Within HSE06 hybrid DFT, GaCo3Mg2 (P6_3/mmc) (remark: doubtful: it includes the strain energy of another functional's geometry) is found to have a formation energy per atom of -0.20 eV/atom.
Within PET-OMat-S (machine-learned potential), Ni4Bi2Sb2AsP3 (P1) is found to have a formation energy per atom of -0.15 eV/atom.
Within DFT-LDA, Al2Au8Mg (C2/m) (remark: doubtful: it includes the strain energy of another functional's geometry) is found to have a formation energy per atom of -0.37 eV/atom.
Within HSE06 hybrid DFT, Ga2Sc5N7 (C2/m) is found to have a formation energy per atom of -1.47 eV/atom.
NbPd (P4/mmm) was studied in DFT (PBEsol), where its formation energy per atom equals -0.33 eV/atom.
IrCo2 (C2/m) was studied in GAM (remark: doubtful), where its formation energy per atom equals 0.01 eV/atom.
Within PBEsol+D3(BJ), Rb2GeClBr3 (Immm) (remark: doubtful: it includes the strain energy of another functional's geometry) is found to have a formation energy per atom of -1.70 eV/atom.
Within r2SCAN meta-GGA, Pd5Te (Cmmm) is found to have a formation energy per atom of -0.17 eV/atom.
AlNb3C (Cmcm) was studied in r2SCAN meta-GGA, where its formation energy per atom equals -0.55 eV/atom.
Within r2SCAN meta-GGA, RbCs2AsF6 (Fm-3m) is found to have a formation energy per atom of -2.67 eV/atom.
silver monochloride (R3m) was studied in r2SCAN meta-GGA, where its formation energy per atom equals -0.59 eV/atom. As measured, AgCl (cubic, Fm-3m) has a formation enthalpy of -127 kJ/mol (298 K).
Within DFT (PBEsol), Al2CuSe3I (Cm) is found to have a formation energy per atom of -0.68 eV/atom.
Within r²SCAN+rVV10, NiRu4Zr5 (P4/mmm) (remark: doubtful: it includes the strain energy of another functional's geometry) is found to have a formation energy per atom of -0.63 eV/atom.
Cu2LiSi (Fm-3m) was studied in HSE06 hybrid DFT (remark: doubtful: it includes the strain energy of another functional's geometry), where its formation energy per atom equals -0.23 eV/atom.
Within DFT (PBEsol), PtCoFe4Ni6 (P1) is found to have a formation energy per atom of -0.04 eV/atom.
MnFe3 (I4/mmm) was studied in DFT (PBEsol) (remark: doubtful), where its formation energy per atom equals -0.01 eV/atom.
Within DFT (PBEsol), TaSc4P4N (Immm) is found to have a formation energy per atom of -1.33 eV/atom.
AlZrMg (P-62m) was studied in DFT (PBEsol), where its formation energy per atom equals -0.22 eV/atom.
In2Sc6O (Fm-3m) was studied in SevenNet-l3i5 (machine-learned potential), where its formation energy per atom equals -1.00 eV/atom.
Within PET-OMat-S+D3(BJ) (machine-learned potential), Sn2Pt2NbSc (Pmn2_1) is found to have a formation energy per atom of -0.80 eV/atom.
Within mBEEF, Ti3Nb2Hf2C7 (R-3m) (remark: doubtful: it includes the strain energy of another functional's geometry) is found to have a formation energy per atom of -0.87 eV/atom.
Within r²SCAN-L, MoSnSe4 (Pmmn) (remark: doubtful: it includes the strain energy of another functional's geometry) is found to have a formation energy per atom of -0.29 eV/atom.
Within SOGGA, ordered Nb3Al0.5Ga0.5C (Amm2) (remark: doubtful: it includes the strain energy of another functional's geometry) is found to have a formation energy per atom of -0.53 eV/atom.
AuPtCa2 (P2_1/m) was studied in PET-MAD-S 1.6 (machine-learned potential), where its formation energy per atom equals -0.92 eV/atom.